When the recoil ejection of AlH from the surface of initially bare Al(111), then modified (added H: 14.5 per nm²) (kick along the outward normal to the group AlH as a whole, which has 3 Al-H bonds to the surface and whose Al lies 1.58 Å below the highest atom, 0.83 nm² cell at 0 K) is calculated with r2SCAN+rVV10 on r2SCAN geometries (remark: the same calculation in r2SCAN missed its lab check on differences between elements' cohesive energies), the energy to remove a neutral AlH fragment to infinity without any relaxation is 5.03 eV.
When a self-supporting film (orientation (111), thickness 1.19 nm) of metallic silver (Ag) in #225 (5-atomic-layer slab, ordered O adsorption on the top side at a coverage of 6.9 × 10¹⁴ atoms/cm²) is calculated with PBEsol on rescaled r2SCAN geometries, the largest atomic moment, m_max is 0.30 Bohr magnetons, the lowest site magnetic moment (largest moment taken as positive) is 0.00 Bohr magnetons and the net magnetic moment per 11-atom cell (sum of atomic moments) is 0.42 Bohr magnetons.
We ran r²SCAN on the twin boundary in TaN (WC-type, twin plane (44-81)) (remark: a lower structure may exist) and found that its shortest nitrogen-nitrogen distance is 2.48 Å, its nearest-neighbour N–Ta spacing (minimum) is 1.95 Å and its shortest tantalum-tantalum distance is 2.71 Å.
When the Langmuir–Hinshelwood step SiBr* + H* → HBr* + Si* on Si-terminated Mo5Si3(110) is calculated with RPBE//rev-vdW-DF2 (remark: not checked against measurements), the reaction energy E_rxn, non-interacting separate adsorbates is 1.72 eV.
We ran r2SCAN+rVV10//rev-vdW-DF2 on the reaction MoCl4* → MoCl3* + Cl* on Mo(110) precovered with 10.7 CO per nm² (1.12 nm² cell) (remark: the same calculation in rev-vdW-DF2 missed its lab check on clean surfaces' barriers; the saddle has no imaginary mode on a rigid slab; it binds differently on the clean surface; the top lies below the separated reactants or products) and found that its transition-state energy relative to that on the clean surface, both referenced to the gas phase is 4.34 eV.
When the band of the bend of OH bonded to Si (mixed with the Si-O stretch of OH bonded to Si; motion of the slab's own bonds; the higher in wavenumber of 2 such; one mode per cell) at the reacting site after the step O-HfCl3* + H2O2 → O-HfCl2(OOH)* + HCl (earlier: HfCl4 binds at O-H and loses Cl as HCl) on SiO2(101) (α-cristobalite, 4.9 single silanols/nm²) (1.6 nm² per periodic cell) is calculated with PBEsol (remark: such values missed their lab check in r2SCAN+rVV10; the product may have lower forms), the harmonic normal-mode frequency is 982 1/cm.
We ran r2SCAN+rVV10//rev-vdW-DF2 on Al(CH3)2Cl on Al-terminated Al3Ta(110) with a preadsorbed CH3O density of 8.6 × 10¹⁴ cm⁻² (slab cell with a surface area of 1.4 nm²) (remark: the same calculation in rev-vdW-DF2 missed its lab check on clean surfaces; an adsorbed state may be short-lived; the layer has a lower arrangement that the search missed; it binds differently on the clean surface) and found that its adsorption energy difference from the bare surface (positive if weaker) is 1.14 eV.
When the Al(acac)Cl2 adsorbate on Al-terminated Ni2Al3(10-11) (acac: acetylacetonate) is calculated with rev-vdW-DF2, the d_max(C-O) within the adsorbate is 1.49 Å and the d_max(Al-Cl) within the adsorbate is 2.51 Å.
When XeF2 adsorbed on amorphous HfO2 with 6.7 F per nm² (coverage 0.84 per nm², reacted: split into Xe (unbound) and 2 × F (on Hf), 2 Xe-F bonds opened) is calculated with HSE06-D3//r2SCAN+rVV10 (remark: not checked against measurements; one small patch, and a learned potential made the glass; the surface is metastable, as it has a lower form; other products may be lower), the E_ads for reactive adsorption from the gas phase (negative if exothermic) is -2.48 eV.
We ran RPBE//r2SCAN+rVV10 on a GaAs(110) slab with 4.4 HBr per nm² adsorbed on its originally bare surface (1.35 nm² slab cell) (remark: r2SCAN+rVV10 missed its lab check on level shifts) and found that its vacuum-level shift ΔE_vac from the unmodified surface, with the slab-interior potential as reference is 0.96 eV.
When an O atom (bonded to 1 In, 1 Ga and 1 Zn; 3.15 Å from the defect) at an O vacancy holding one H (charge +1; as H on metal; the missing O was bonded to 1 In and 2 Ga; nearest metals Ga at 1.7 Å, In at 2.7 Å, Ga at 2.9 Å, Ga at 3.0 Å and Zn at 3.1 Å) in a-In–Ga–Zn–O with cation ratio In:Ga:Zn = 1:2:1 is calculated with HSE06 on r2SCAN geometries (remark: such values missed their lab check; a learned potential made the glass), the ¹⁷O C_Q is 5.38 MHz.
We ran r2SCAN + T-matrix and Boltzmann transport on a Cr-on-Ge substitution in zincblende Ge0.5Si0.5 (ordered structure, charge state -1, 3 unpaired electrons, free-carrier scattering neglected, defect concentration 1 × 10²⁰ cm⁻³) (remark: this method missed its lab check on dopants that give free carriers; leaves out scattering by the defect's spin or reorientation; rough, as its electronic state depends on the k-points; the real, disordered material conducts heat much less well) and found that its average rate of phonon scattering by defects at 0.5 THz from bond-stiffness changes alone is 2.1 ns⁻¹, its average rate of phonon scattering by defects at 1 THz from bond-stiffness changes alone is 770 ns⁻¹, its average rate of phonon scattering by defects at 1.5 THz from bond-stiffness changes alone is 78 ns⁻¹, its average rate of phonon scattering by defects at 2 THz from bond-stiffness changes alone is 43 ns⁻¹, its average rate of phonon scattering by defects at 3 THz from bond-stiffness changes alone is 100 ns⁻¹ and its average rate of phonon scattering by defects at 4 THz from bond-stiffness changes alone is 78 ns⁻¹.
When an O vacancy near the interface of SiO2 on Si0.5Ge0.5(001) strained to Si (2.0 Å into the amorphous SiO2 from interface 1, total charge +1, reaction: among the atoms of Si-H-Si, a step that breaks Si-H and forms Si-Si and O-H) is calculated with r²SCAN (remark: one path at one site in one model; the products have a lower arrangement; not checked against measurements), the total-energy change from initial to final state is 1.08 eV.
When the gas-phase oxidative-addition pathway from Ru(CH2CHCH2)2 + Si2H6 to Ru(CH2CHCH2)2(SiH3)2 is calculated with transition-state theory with Eckart tunneling on PW6B95-D3(BJ)//ωB97X-D3(BJ) (remark: the same calculation in ωB97M-V missed its lab check on rates; in ωB97M-V at 300 °C it's limited by collisions, so only an upper bound; overstated, as the saddle lies below the reactants; may be far slower at low pressure), the log10 k at 100 °C (high-pressure limit, k in cm³ molecule⁻¹ s⁻¹) is -9.5, the log10 k at 200 °C (high-pressure limit, k in cm³ molecule⁻¹ s⁻¹) is -9.4, the log10 k at 300 °C (high-pressure limit, k in cm³ molecule⁻¹ s⁻¹) is -9.4 and the log10 k at 400 °C (high-pressure limit, k in cm³ molecule⁻¹ s⁻¹) is -9.4.
When a freestanding [2-1-10]-oriented nanowire, 0.96 nm in diameter, of dipalladium silicide (Pd2Si) in #189 (33 atoms per unit cell, composition Pd22Si11) is calculated with RPBE on rescaled r2SCAN geometries (remark: not checked against measurements; partly reconstructed from the ideal cut), the energy ΔE above the bulk crystalline phase (T = 0 K) is 0.496 eV atom⁻¹ and the surface excess energy based on nominal area at 0 K is 1.31 J/m².
When interstitial Cu at the coherent twin boundary on (111) in BP in F-43m (a rotation twin, charge +1, relative to its lowest site in the bulk on the polar fault's lower-energy side) is calculated with PBEsol on rescaled r2SCAN geometries (VASP) (remark: not checked against measurements; uncertain by about 0.005 eV from the potential step across the fault), the defect site energy at a distance of 2.3 Å from the central plane of the fault in the cation-face direction (coordination: 4 B) is 0.043 eV and the defect site energy at a distance of 3.0 Å from the central plane of the fault in the anion-face direction (coordination: 4 B) is -0.001 eV.
We ran HSE06 on a Na-on-Zn substitution adjacent to an Ag-on-Zn substitution in zincblende zinc monosulfide (global-minimum configuration found for each charge state) (remark: not checked against measurements) and found that its charge-state -1 relaxation volume, Fermi level pinned to the valence band edge is 18.6 Å3, its relaxation volume in charge state -1 with the Fermi level at the conduction band minimum is 8.5 Å3, its lower bound over defect orientations of the formation energy change per unit tensile biaxial strain in the (001) plane, charge -1, Fermi level at VBM is -87 meV/%, its upper bound over defect orientations of the formation energy change per unit tensile biaxial strain in the (001) plane, charge -1, Fermi level at VBM is -41 meV/%, its rate of change of the formation energy with uniaxial-stress tensile strain along [110], q = -1, Fermi energy at the valence band edge, lowest value over orientations is -52 meV/% and its max ∂E_form/∂ε for [110] uniaxial stress, tension positive, maximum taken over orientations, charge state q = -1, ε_F = VBM is 4 meV/%.
When F at an interstitial site adjacent to a Be-on-Si substitution in 4H-carborundum (4H polytype, charge -1, on the Si site with 4 C at 1.89 to 1.90 Å, atom: Be with 1 F at 1.54 Å and 3 C at 1.80 to 1.87 Å, part of the defect) is calculated with r²SCAN, the net Bader charge on Be in the ground state is 1.65 e.
We ran r2SCAN+rVV10 on O adsorbed on clean Ir(111), coverage 23.6 nm⁻² (0.76 nm² slab cell) (remark: a rebuilt layer, which a real surface needn't reach; r2SCAN+rVV10's magnetism here may be an artefact) and found that its number of cleaved back bonds in the supercell is 49.
When Tc on Al's site in wurtzite AlN in P63mc (charge -2, spin 2, about Cs symmetry) is calculated with HSE06, the spin population summed over all Al atoms is 0.39 electrons, the spin population summed over all N atoms is 0.68 electrons and the spin population summed over all Tc atoms is 2.93 electrons.
We ran r²SCAN on F at an interstitial site in N2TaTi in #141 (in equilibrium with F2 at 1 bar, compound phases excluded) (remark: not checked against measurements; the real crystal is probably full of vacancies, unlike this ideal one) and found that its log₁₀ solubility of F (F/host atomic ratio) at 100 °C is -19.5, its log₁₀ solubility of F (F/host atomic ratio) at 400 °C is -12.7 and its log₁₀ solubility of F (F/host atomic ratio) at 800 °C is -9.4.
When a Ga atom (bonded to 4 O; to 5 O without the defect; 2.61 Å from the defect) at interstitial H (charge -1; as H on metal; nearest metals Ga at 1.5 Å, Ga at 2.6 Å, Ga at 2.8 Å, Ga at 3.1 Å and Zn at 3.1 Å) in a-Ga-Zn-O (cation ratio Ga:Zn = 2:1) is calculated with HSE06 on r2SCAN geometries (remark: such values missed their lab check; a learned potential made the glass; usually not the lowest form at this charge; includes a lasting rearrangement of the glass), the ⁷¹Ga QCC (C_Q) is -18.0 MHz.
We ran PBEsol on monolayer α-In2Se3-type In2SSe2 whose planes run S, In, Se, In, Se from the bottom (relaxed from polar initial positions, fourfold metal on the lower side, sixfold on the upper) (remark: not checked against measurements; another form is lower than the polar one) and found that its valence band edge referenced to the upper vacuum level is -6.237 eV and its CBM energy referenced to the top-surface vacuum level is -5.737 eV.
When one impact of a neutral 25 eV Ne atom on Br-Si(100)(2×1) with one Si-Br bond on each dimer atom (normal incidence, aim point 0.1 Å from the highest-lying Si, line–atom distances 0.77 Å (Br, 2.1 Å above top) and 0.10 Å (Si, at top), 0 K slab, depth = distance below the highest host atom, negative when above) is calculated with r2SCAN molecular dynamics (remark: one trajectory, not a mean), the depth z of the projectile 27.1 fs into the simulation is -2.82 Å, the depth z of the projectile 33.1 fs into the simulation is -2.81 Å, the depth z of the projectile 42.5 fs into the simulation is -3.17 Å, the depth z of the projectile 49.8 fs into the simulation is -3.70 Å, the depth z of the projectile 63.7 fs into the simulation is -4.74 Å and the depth z of the projectile 70.6 fs into the simulation is -5.26 Å.
We ran ωB97X-D3(BJ) on the first-order saddle point along the gas-phase abstraction path from YCl3 + SiCl3 to YCl2 + SiCl4 (via the spin-doublet route) and found that its breaking Y–Cl bond length is 2.68 Å, its Y-Cl Mayer bond order (breaking bond) is 0.47, its length of the developing silicon–chlorine bond is 2.30 Å and its BO_Mayer(Si–Cl) of the forming bond is 0.73.
We ran r²SCAN on a N antisite on the O site adjacent to a B-on-Si substitution in sinoite (disilicon dinitride oxide) (charge +2, C1 symmetry, local vibrational mode: the 2nd highest of 2) (remark: its lab check passed, but had no case like this; the ground state's spin is unsure) and found that its mode frequency (harmonic) is 1397 1/cm, its ν̃_harm (¹⁴N → ¹⁵N at the defect's N) is 1379 1/cm, its harmonic wavenumber ν̃ after ¹¹B → ¹⁰B isotope substitution of the defect boron atom is 1401 1/cm and its ω_harm (¹⁴N → ¹⁵N at an N 1.28 Å from the defect N) is 1376 1/cm.
We ran ωB97X-D3(BJ) on the saddle point for the gas-phase Sn(CH3)4 + BH3 → SnH(CH3)3 + BH2CH3 ligand-exchange reaction (on the singlet surface) and found that its breaking Sn–C bond length is 2.23 Å, its Sn-C Mayer bond order (breaking bond) is 0.70, its breaking B–H bond length is 1.21 Å, its B-H Mayer bond order (breaking bond) is 0.85, its length of the developing tin–hydrogen bond is 2.38 Å and its BO_Mayer(Sn–H) of the forming bond is 0.10.
When an O atom (bonded to 4 Zn; 2.88 Å from the defect) at an O vacancy holding one H (charge +1; as H on metal; the missing O was bonded to 1 In, 1 Ga and 2 Zn; nearest metals Zn at 1.8 Å, Zn at 1.9 Å, In at 2.2 Å, Ga at 2.3 Å and Zn at 3.4 Å) in amorphous In-Ga-Zn oxide (In:Ga:Zn = 2:1:3) is calculated with HSE06 on r2SCAN geometries (remark: such values missed their lab check; a learned potential made the glass), the ¹⁷O C_Q is -2.66 MHz.
When the band of the scissor of CH2 bonded to C and N (mixed with the antisymmetric deformation of CH3 bonded to C; the higher in wavenumber of 2 such; one mode per cell) at the reacting site before the step N-Hf(NH2)(NEtMe)2* + NH3 → N-Hf(NH2)2(NEtMe)* + HNEtMe (earlier: Hf(NEtMe)4 binds at N-H and loses NEtMe as HNEtMe, then NH3 replaces the grafted group's NEtMe with NH2, releasing HNEtMe) on (0001) surface of β-Si3N4 bearing 6.0 NH2 and 6.0 NH per square nanometer (1.5 nm² per periodic cell) is calculated with PBEsol (remark: not checked against measurements), the surface-normal component of the infrared intensity per cell is 0.4 km/mol.
We ran ωB97X-D3(BJ) on the gas-phase protolysis Ni(CH2CHCH2)Cp + PH3 → Ni(PH2)Cp + CH3CHCH2 and found that its first reactant's reacting Ni–C bond length is 1.94 Å, its MBO of the reacting Ni–C bond in reactant 1 is 1.96, its Hirshfeld stockholder charge of the first reactant's nickel atom is 0.10 e, its bond distance d(H–P) (reactant 2, reacting bond) is 1.42 Å and its Mayer bond index for the H-P bond that reacts in the second reactant is 0.98.
When an In atom (bonded to 5 O; 3.04 Å from the defect) at an O vacancy (charge +2; the missing O was bonded to 2 In and 1 Ga; nearest metals Ga at 2.2 Å, In at 2.3 Å, In at 2.4 Å, Zn at 3.0 Å and In at 3.0 Å) in a-In–Ga–Zn–O with cation ratio In:Ga:Zn = 4:1:1 is calculated with r²SCAN (remark: not checked against measurements; a learned potential made the glass; includes a lasting rearrangement of the glass; without the cell's charged background, about 0.2 eV higher per unit of positive charge; with the core hole its sign may differ), the initial-state In 1s core-level shift (CLS) from the mean In binding energy in the defect-free film is 0.21 eV and the ΔE_B(In 1s, initial state) with respect to the same site in the defect-free cell is -0.04 eV.
When an Y-on-Zr substitution in ordered Hf0.5Zr0.5O2 in #7 (polar orthorhombic phase, Hf and Zr in alternate (001) planes, charge +1, spin 1, about C1 symmetry, nucleus: Hf with 7 O at 2.05 to 2.22 Å, 3.69 Å from the atom with the most spin) is calculated with DD-PBE0 on HSE06 geometries (remark: a lower, rearranged state exists; the isotropic part lacks core polarization), the ¹⁷⁷Hf isotropic hyperfine parameter a_iso is -10.7 MHz and the dipolar ¹⁷⁷Hf hyperfine coupling constant T (A∥ = a_iso + 2T) is 0.33 MHz.